First-principles data

When GaAlAs2:C (P-4m2, 12.5% of Al sites, [C] = 1.4×10²¹ cm⁻³) (ordered alloy, periodic array of neutral dopants, at the undoped r2SCAN lattice, no spin-orbit coupling) is calculated with TASK on r2SCAN geometries (remark: not checked against measurements), the total moment μ_tot per dopant is 0.75 Bohr magnetons, the μ(C) is 0.12 Bohr magnetons and the magnetization on the sites adjacent to C is 0.16 Bohr magnetons.